{"compound": "Nb2CSeTe", "space_group": "Cm", "method": "rev-vdW-DF2", "calculated electronic band gap [eV]": 0.00}
{"compound": "Co3In2Ge", "space_group": "Cmmm", "method": "PET-OMat-S (machine-learned potential)", "B0 [GPa]": 124}
{"compound": "Sb4O2S2TeSe", "space_group": "Cm", "system": "under uniaxial strain of +2% in the [010] direction, other dimensions fixed", "method": "GW (G0W0 from r2SCAN)", "calculated direct band gap [eV]": 1.445}
{"compound": "VIn2F4", "space_group": "I4/mmm", "method": "DFT (PBEsol)", "remark": "doubtful", "⟨dNN⟩ [Å]": 2.183, "a [Å]": 3.852, "c lattice constant [Å]": 16.12, "In-site bond length averaged over the 9 nearest neighbours [Å]": 3.058}
{"compound": "RbKTeSe", "space_group": "P3m1", "method": "DFT (PBEsol)", "average volume per atom [Å3/atom]": 39.0}
{"compound": "LiAg3Ge2O6", "space_group": "P21", "method": "DFT (PBEsol)", "ΔHf [eV per atom]": -1.12}
{"compound": "ScRuZn2", "space_group": "I4/mmm", "system": "cell parameters taken from YRuZn2", "method": "r2SCAN meta-GGA", "bulk resistivity × MFP, basal plane [10⁻¹⁶ Ω m²]": 11.38, "ρ0 × λ (∥ c) [10⁻¹⁶ Ω m²]": 17.49}
{"compound": "SrCu2Te2", "space_group": "I4/mmm", "system": "uniaxial [100] strain of -2.4%", "method": "r2SCAN meta-GGA", "remark": "without LO-TO splitting", "highest phonon wavenumber at q = 0 (without LO–TO splitting) [cm^-1]": 144}